Calculated properties

| formula | symmetry | system | functional | remark | result | observed |
|---|---|---|---|---|---|---|
| barium lanthanum tantalum oxide Ba₂LaTaO₆ | R3̄ | under uniaxial strain of -0.75% in the [11̄00] direction | DFT-PBEsol | doubtful | orientationally averaged effective hole mass (harmonic average) 1.471 m_0 | - |
| ordered WSe₁.₂₅S₀.₇₅ | Cm | +1.5% [010] uniaxial strain, lateral dimensions fixed | r2SCAN+D3(BJ) | - | average nearest-neighbor distance 2.456 Å; shortest S–neighbor distance in the first coordination shell 2.397 Å; maximum first-shell bond length around sulfur 2.418 Å | - |
| Sr2RhCdN | P4/mmm | - | PBEsol+DMFT | - | calculated band gap Eg 0.0 eV | - |
| intermetallic Ti₆MnCo | I4/mmm | 6 GPa | rMS-RPBEl | - | mean density of states in a window of roughly ±0.2 eV centred on EF 1.072 states/eV per atom | - |
| strontium stannate | Imma | +3.6% [010] uniaxial strain, lateral dimensions fixed | GLLB-SC | - | CBM effective mass 0.33 m_0 | - |
| GaBAs₂ | R3m | - | DFT-PBEsol | - | average volume per atom 18 Å^3/atom | - |
| intermetallic CrRh₃ | Pm3̄m | (001) biaxial strain, ε = +1% | MACE-MPA-0 (machine-learned potential) | - | average volume per atom 14 Å^3/atom | - |
| ordered Ta₀.₅Nb₀.₅ | P4/mmm | - | PET-OMat-S (machine-learned potential) | - | average volume per atom 18 Å^3/atom | - |
| intermetallic SrCd₂Au₂Al₂ | R3̄m | - | DFT-r2SCAN | - | ρ_calc 8.045 g cm⁻³; average nearest-neighbor distance 2.788 Å; lattice constant a 4.435 Å; lattice parameter c 27.64 Å; average Cd-site bond length (10 nearest neighbors) 2.977 Å | - |
| iron(II) molybdate | Cmcm | - | DFT-PBEsol | - | net magnetization 0.7 Bohr magnetons per atom | - |
| lutetium zirconium tin oxide Lu₄ZrSn₃O₁₄ | R3̄m | - | DFT-r2SCAN | - | formation enthalpy -3.1 eV per atom | - |
| intermetallic FeRh₄ZnCd₂ | P4/mmm | in the FeRh₄ZnIn₂ lattice | DFT-PBEsol | - | net magnetization 0.5 Bohr magnetons per atom | - |
| C₅FeSe₅ | C2/c | - | r2SCAN+rVV10 | - | CBM effective mass 3.17 m_0 | - |
| In2Al4N3As3 | P3m1 | - | N12 | - | formation enthalpy -0.1 eV per atom | - |
| Cu5NiSn2 | R3m | - | DFT (LDA) | doubtful: it includes the strain energy of another functional's geometry | formation enthalpy 0.0 eV per atom | - |
| Mg₄Hg₃Se₃Te₄ | R3m | - | DFT-r2SCAN | - | formation enthalpy -0.8 eV per atom | - |
| VAsSiO | Pmma | - | DFT-r2SCAN | doubtful | average volume per atom 14 Å^3/atom | - |
| intermetallic PdAu₂In | P3m1 | under uniaxial strain of -2.25% in the [112̄0] direction | DFT-r2SCAN | - | average volume per atom 18 Å^3/atom | - |
| Li₂RaGeSe₄ | I4̄2m | - | sX-LDA | - | calculated Eg^dir 1.961 eV | - |
| BiNbO4 | I41/a | on the lattice of BiVO4 | r2SCANh | - | calculated band gap Eg 3.9 eV | unstrained BiNbO4 (phase not stated): band gap 2.6 eV |
| Pb₃SnS₂Se₂ | Pmm2 | under uniaxial strain of +1.5% in the [100] direction | DFT-r2SCAN | - | average volume per atom 28 Å^3/atom | - |
| thallium lithium mercury telluride TlLiHgTe₂ | I4̄m2 | - | AM05 | without LO-TO splitting | highest phonon wavenumber at q = 0 (without LO–TO splitting) 272 cm⁻¹ | - |
| Pb3SnSe4 | I4/mmm | - | DFT-HSE06 | - | calculated band gap Eg 0.2 eV | - |
| Ba2CoCuN2 | Pmmm | - | DFT-HSE06 | - | calculated band gap Eg 0.0 eV | - |